compound, symmetry, case, theory, remark, result
gallium monophosphide, No. 216, "In_Ga at the P core of the 90° Shockley partial dislocation, Burgers vector 1/6⟨112⟩, line along ⟨110⟩, glide plane (111), core structure: glide set, with the double-period reconstruction, one defect per 15.4 Å of line", r²SCAN, "not checked against measurements; includes the potential of a charged line, which depends on the cell", Fermi level above the bulk VBM at which the defect at the core changes between charge states 0 and -2 0.74 eV
(101)-oriented α-cristobalite SiO2 with a single-silanol surface concentration of 4.9 × 10¹⁴ cm⁻², -, "Sb atom (in Cl2Sb; bonded to 2 Cl, and to O of the surface) of the adsorbed product of the step O-H* + SbCl3 → O-SbCl2* + HCl, adsorbate coverage of 0.61 per nm²", r²SCAN ΔSCF on r²SCAN+rVV10 geometries, "its lab check passed, but had no case like this; its calibration, in a metal, may not carry over; the product may have lower forms; less sure, as electrons probably drifted into a level that the hole pulls down", BE(Sb 3d5/2) relative to E_vac of the surface prior to adsorption (single-line experimental calibration) 536.63 eV
hydroxylated m-HfO2(-111) with terminal and bridging OH coverages of 2.3 and 2.3 nm⁻², -, "N atom (in C8H19N2OW; bonded to C and W) of the adsorbed product of the step O-W(NtBu)2(NMe2)* + H2O → O-W(NtBu)2(OH)* + HNMe2 (earlier: W(NtBu)2(NMe2)2 binds at O-H and loses NMe2 as HNMe2), adsorbate coverage of 0.76 per nm²", PBEsol ΔSCF on r²SCAN+rVV10 geometries, not checked against measurements; the product may have lower forms, core-level N 1s binding-energy shift (relative to N bonded to C and W in gaseous W(NtBu)2(NMe2)2) 0.48 eV
Hf(NMe2)4 adsorbed on bare anatase TiO2(001), -, "non-dissociative adsorption, θ = 0.78 nm⁻²", rev-vdW-DF2//r²SCAN+rVV10, "not checked against measurements; the real surface's reconstruction is left out; the surface is metastable, as it has a lower form; at best metastable, as a reacted form is lower in r2SCAN+rVV10; a bond of the surface opens", adsorption energy (negative if bound) -3.99 eV
amorphous Ga-Zn-O with Ga:Zn = 1:2, -, "O atom (bonded to 2 Ga and 1 Zn; 3.09 Å from the defect) at an O vacancy with one H 2.8 Å away (charge -1; as H on metal; the missing O was bonded to 3 Ga; the metals nearest to the vacant site are Ga at 1.5 Å, Ga at 1.6 Å, Ga at 2.5 Å, Zn at 3.3 Å and Zn at 3.7 Å)", HSE06 on r²SCAN geometries, "such values missed their lab check; a learned potential made the glass; metals trap two of the electrons, and in HSE06 such forms are almost never as stable as charge +1; the sign means little, as η is near 1", nuclear quadrupole coupling constant C_Q of ¹⁷O 4.94 MHz
aqueous cleavage of the Si-O bond of Si(OH)3-OC2H5 (a cluster model of deposited SiO2) by HF with H3O⁺, -, "1 M pre-complexed etchant, +3 explicit H2O, associative route, alternative to the lowest route found", PBE0-D3(BJ)/SMD//B3LYP-D4, this method missed its lab check, Gibbs free energy barrier at 25 °C (largest rise from the reactants or any preceding minimum) 69.7 kJ mol⁻¹
Σ3 (111)[1-10] symmetric tilt CSL boundary in CsCl-type IrAl with Ir substituted by Ag, -, "Ir-site substitution at the site of greatest compression, GB area per solute 0.62 nm²", r²SCAN, not checked against measurements, E_seg relative to a substitutional site in bulk IrAl (negative if bound) -0.25 eV
surface reaction SiI3N(C(CH3)(NCH(CH3)2))(CH(CH3)2)(ads) → iPr-amd(ads) + SiI3(ads) on the Co/Si termination of CoSi2(110), -, "iPr-amd: N,N'-diisopropylacetamidinate", rev-vdW-DF2, "this method missed its lab check; a lower, chelated state may have been missed", transition-state energy relative to the adsorbed reactant 1.23 eV
Rh(100) with one Rh atom 1.8 Å below the surface replaced by Zr, -, -, BEEF-vdW on rescaled rev-vdW-DF2 geometries, the same calculation in rev-vdW-DF2 missed its lab check on pure metals, "Zr-for-Rh substitution energy vs. solid zirconium and rhodium -2.53 eV; impurity segregation energy, E(this site) − E(same site type 3.7 Å deep) -0.45 eV"
"Ge(100) 2×1 with each dimer SH-capped on one atom and H-capped on the other, the SH-capped atoms all on the same side of the row", -, "etch step (*Ge)2(*GeH)Ge(SH) + HF(g) + HF(g) → (*Ge)2(*GeH)GeF + HF(g) + H2S(g) (HF replacing SH, with a second HF as the proton's relay), initial-state site: d(Ge–S) = 2.26 Å, d(Ge–Ge) = 2.45, 2.46, 2.50 Å, cell area 1.28 nm²", HSE06-D3(BJ)//r²SCAN+rVV10, not checked against measurements, ΔEco-ads of the two molecules prior to reaction (negative means binding) -0.86 eV
bare Mo(110), -, "band of the antisymmetric Mo-O stretch of O bonded to C and three Mo (one mode per cell) at the reacting site before the step OMe* → H2C=O* + H* (earlier: OMe is adsorbed alone), 1.1 nm² cell", rev-vdW-DF2, not checked against measurements, "integrated IR absorption intensity per cell, polarised along the surface normal 0.0 km/mol"
second transition state in the aqueous cleavage of the Ge-N bond of GeF3-NHGe(OH)3 (a cluster model of the oxidised surface of a nitride of Ge) by H2O2 (keeping its O-O bond), -, "3 further explicit waters, etchant at 1 mol/L, associative path; at this point: H transfer", B3LYP-D4/C-PCM, -, r(Ge–N_leaving) 1.823 angstrom; magnitude of the imaginary frequency ν‡ 569 1/cm